DFT results

polar Pca2₁ Hf₀.₅Zr₀.₅O₂ with cation-site Sc and anion-site H fractions of 6.25% and 3.12% respectively, zero stress, single Hf₁₅Zr₁₅Sc₂O₆₂H₂ SQS, homogeneous polarization switching via the tetragonal phase | HSE06 on r2SCAN+rVV10 geometries (remark: not checked against measurements) | transition-state energy for polarization switching, relative to the initial polar state: 56.6 meV per formula unit
polar orthorhombic (Pca21) HfO₂ with Ba on 6.25% of the cation sites and compensating vacancies on 3.12% of the O sites, (111) thin film, 0% epitaxial strain, one Hf₃₀Ba₂O₆₂ SQS supercell, lowest unconstrained path found for ferroelectric switching of 32 f.u. | r2SCAN (remark: not checked against measurements) | transition-state energy for polarization switching, relative to the initial polar state: 29.9 meV per formula unit
Zn and Si co-doped wurtzite GaN (8.33% and 8.33% of cation sites, respectively), (0001) layer under equibiaxial strain of -2%, one Ga₄₀Zn₄Si₄N₄₈ special quasi-random cell, domain-wall-free polarity inversion through the h-BN-like layered structure | r2SCAN (remark: not checked against measurements) | transition-state energy for polarization switching, relative to the initial polar state: 637.3 meV per formula unit | reaction energy of polarization switching, E_final − E_initial, without dopant rearrangement: 0.9 meV per formula unit | ferroelectric polarization Ps along c, half of the total reversal 2P_s: 143.3 μC cm⁻²
polar orthorhombic (Pca21) HfO₂ with Tb on 12.5% of the cation sites and compensating vacancies on 3.12% of the O sites, zero stress, single Hf₂₈Tb₄O₆₂ SQS, homogeneous polarization switching via the tetragonal phase | r2SCAN (remark: not checked against measurements) | transition-state energy for polarization switching, relative to the initial polar state: 44.1 meV per formula unit | reaction energy of polarization switching, E_final − E_initial, without dopant rearrangement: 38.6 meV per formula unit | ferroelectric polarization Ps along c, half of the total reversal 2P_s: 36.3 μC cm⁻²
ZrO₂ in the polar orthorhombic Pca2_1 phase, (011) thin film, +3% epitaxial strain, lowest unconstrained path found for ferroelectric switching of 32 f.u. | r2SCAN+rVV10 (remark: not checked against measurements; the path passes a structure below both polar states) | transition-state energy for polarization switching, relative to the initial polar state: 19.9 meV per formula unit
wurtzite ZnO with Mn on 8.33% of the cation sites, stress-free, one quasi-random Zn44Mn4O48 cell, uniform polarization reversal through the layered hexagonal structure | HSE06 on r2SCAN+rVV10 geometries (remark: not checked against measurements; a structure has almost no gap, so the k-mesh may be too coarse) | transition-state energy for polarization switching, relative to the initial polar state: 121.8 meV per formula unit
wurtzite Al0.67Sc0.33N with Y on 16.7% of the cation sites, (0001) film at 0% biaxial strain, one quasi-random Al24Sc16Y8N48 cell, uniform polarization reversal through the layered hexagonal structure | PBEsol (remark: not checked against measurements) | transition-state energy for polarization switching, relative to the initial polar state: 132.1 meV per formula unit | reaction energy of polarization switching, E_final − E_initial, without dopant rearrangement: -0.1 meV per formula unit
wurtzite Al0.75Sc0.25N with Si on 2.08% of the cation sites and C on 2.08% of the anion sites, stress-free, one quasi-random Al35Sc12SiCN47 cell, uniform polarization reversal through the layered hexagonal structure | HSE06 on r2SCAN+rVV10 geometries (remark: not checked against measurements) | transition-state energy for polarization switching, relative to the initial polar state: 129.1 meV per formula unit
polar orthorhombic (Pca21) ZrO2 with Y on 3.12% of the cation sites and H on 1.56% of the anion sites, stress-free, one quasi-random Zr31YO63H cell, uniform polarization reversal through the tetragonal structure | PBEsol (remark: not checked against measurements) | transition-state energy for polarization switching, relative to the initial polar state: 39.1 meV per formula unit | reaction energy of polarization switching, E_final − E_initial, without dopant rearrangement: 6.2 meV per formula unit | ferroelectric polarization Ps along c, half of the total reversal 2P_s: 52.2 μC cm⁻²
wurtzite AlN with Zn on 8.33% of the cation sites and Ti on 8.33% of the cation sites, (0001) film at +3% biaxial strain, one quasi-random Al40Zn4Ti4N48 cell, uniform polarization reversal through the layered hexagonal structure | r2SCAN+rVV10 (remark: not checked against measurements) | transition-state energy for polarization switching, relative to the initial polar state: 160.8 meV per formula unit | reaction energy of polarization switching, E_final − E_initial, without dopant rearrangement: 2.8 meV per formula unit | ferroelectric polarization Ps along c, half of the total reversal 2P_s: 115.2 μC cm⁻²
wurtzite AlN with Zr on 6.25% of the cation sites and compensating vacancies on 2.08% of the cation sites, (0001) film at -2% biaxial strain, one quasi-random Al44Zr3N48 cell, lowest unconstrained path found for polarization reversal in 48 formula units | PBEsol (remark: not checked against measurements) | transition-state energy for polarization switching, relative to the initial polar state: 77.9 meV per formula unit
ZnO (wurtzite), Cd content 8.33% of cation sites, (0001) layer under equibiaxial strain of +3%, one Zn₄₄Cd₄O₄₈ special quasi-random cell, domain-wall-free polarity inversion through the h-BN-like layered structure | PBEsol (remark: not checked against measurements) | transition-state energy for polarization switching, relative to the initial polar state: 114.7 meV per formula unit | reaction energy of polarization switching, E_final − E_initial, without dopant rearrangement: 0.0 meV per formula unit | ferroelectric polarization Ps along c, half of the total reversal 2P_s: 70.9 μC cm⁻²
GaN (wurtzite), Gd content 33.3% of cation sites, (0001) thin film, 0% epitaxial strain, one Ga₃₂Gd₁₆N₄₈ SQS supercell, lowest unconstrained path found for ferroelectric switching of 48 f.u. | r2SCAN (remark: not checked against measurements) | transition-state energy for polarization switching, relative to the initial polar state: 44.0 meV per formula unit
Na and Ga co-doped wurtzite ZnO (8.33% and 8.33% of cation sites, respectively), zero stress, single Zn₄₀Na₄Ga₄O₄₈ SQS, homogeneous polarization switching via the nonpolar h-BN-like phase | HSE06 on r2SCAN+rVV10 geometries (remark: not checked against measurements) | transition-state energy for polarization switching, relative to the initial polar state: 93.1 meV per formula unit
polar orthorhombic (Pca21) Hf₀.₅Zr₀.₅O₂ with Sr on 3.12% of the cation sites and compensating vacancies on 1.56% of the O sites, +2% biaxially strained (001) film, disorder represented by a single Zr₁₆Hf₁₅SrO₆₃ SQS, concerted polarization flip via Pbcm as the oxygens pass between cations from one side of their plane to the other | PBEsol (remark: not checked against measurements) | transition-state energy for polarization switching, relative to the initial polar state: 152.1 meV per formula unit | reaction energy of polarization switching, E_final − E_initial, without dopant rearrangement: 0.7 meV per formula unit | ferroelectric polarization Ps along c, half of the total reversal 2P_s: 67.9 μC cm⁻²
polar orthorhombic (Pca21) Hf0.75Zr0.25O2 with Mg on 3.12% of the cation sites and compensating vacancies on 1.56% of the O sites, stress-free, one quasi-random Hf23Zr8MgO63 cell, lowest unconstrained path found for polarization reversal in 32 formula units | r2SCAN (remark: not checked against measurements) | transition-state energy for polarization switching, relative to the initial polar state: 56.0 meV per formula unit
Be and Hf co-doped wurtzite GaN (25% and 25% of cation sites, respectively), zero stress, single Ga₂₄Be₁₂Hf₁₂N₄₈ SQS, homogeneous polarization switching via the nonpolar h-BN-like phase | HSE06 on r2SCAN+rVV10 geometries (remark: not checked against measurements) | transition-state energy for polarization switching, relative to the initial polar state: 218.8 meV per formula unit
polar orthorhombic (Pca21) ZrO2 with Be on 3.12% of the cation sites and compensating vacancies on 1.56% of the O sites, (001) film at 0% biaxial strain, one quasi-random Zr31BeO63 cell, uniform polarization reversal through the tetragonal structure | LDA (remark: not checked against measurements) | transition-state energy for polarization switching, relative to the initial polar state: 19.5 meV per formula unit | reaction energy of polarization switching, E_final − E_initial, without dopant rearrangement: 4.1 meV per formula unit | ferroelectric polarization Ps along c, half of the total reversal 2P_s: 51.1 μC cm⁻²
wurtzite Zn₀.₆₇Mg₀.₃₃O:Al with 4.17% cation-site substitution and 2.08% of cation sites vacant for charge compensation, 0 GPa, one Zn₂₉Mg₁₆Al₂O₄₈ quasirandom supercell, lowest of the unconstrained ferroelectric switching paths found, 48 formula units | r2SCAN (remark: not checked against measurements) | transition-state energy for polarization switching, relative to the initial polar state: 42.9 meV per formula unit
polar orthorhombic (Pca21) HfO₂ with La on 6.25% of the cation sites and compensating vacancies on 1.56% of the O sites, -3% biaxially strained (111) film, disorder represented by a single Hf₃₀La₂O₆₃ SQS, concerted polarization flip via Pbcm as the oxygens pass between cations from one side of their plane to the other | LDA (remark: not checked against measurements) | transition-state energy for polarization switching, relative to the initial polar state: 123.4 meV per formula unit | reaction energy of polarization switching, E_final − E_initial, without dopant rearrangement: 14.3 meV per formula unit | ferroelectric polarization Ps along c, half of the total reversal 2P_s: 63.5 μC cm⁻²
O-doped wurtzite Al₀.₇₅Sc₀.₂₅N with O on 6.25% of anion sites and charge-compensating vacancies on 2.08% of cation sites, (0001) thin film, +2% epitaxial strain, one Al₃₅Sc₁₂N₄₅O₃ SQS supercell, lowest unconstrained path found for ferroelectric switching of 48 f.u. | r2SCAN (remark: not checked against measurements) | transition-state energy for polarization switching, relative to the initial polar state: 58.2 meV per formula unit
polar orthorhombic (Pca21) Hf₀.₅Zr₀.₅O₂ with Er on 6.25% of the cation sites and compensating vacancies on 1.56% of the O sites, biaxially strained (+2%) (111) film, single Hf₁₅Zr₁₅Er₂O₆₃ SQS, coherent polarization reversal through the tetragonal structure | LDA (remark: not checked against measurements) | transition-state energy for polarization switching, relative to the initial polar state: 28.5 meV per formula unit | reaction energy of polarization switching, E_final − E_initial, without dopant rearrangement: 8.2 meV per formula unit | ferroelectric polarization Ps along c, half of the total reversal 2P_s: 46.5 μC cm⁻²
polar orthorhombic (Pca21) HfO2 with La on 3.12% of the cation sites and H on 1.56% of the anion sites, stress-free, one quasi-random Hf31LaO63H cell, uniform polarization reversal through the tetragonal structure | LDA (remark: not checked against measurements) | transition-state energy for polarization switching, relative to the initial polar state: 77.4 meV per formula unit | reaction energy of polarization switching, E_final − E_initial, without dopant rearrangement: 13.3 meV per formula unit | ferroelectric polarization Ps along c, half of the total reversal 2P_s: 54.1 μC cm⁻²
wurtzite GaN with Zn on 4.17% of the cation sites and Ge on 4.17% of the cation sites, stress-free, one quasi-random Ga44Zn2Ge2N48 cell, lowest unconstrained path found for polarization reversal in 48 formula units | PBEsol (remark: not checked against measurements) | transition-state energy for polarization switching, relative to the initial polar state: 113.1 meV per formula unit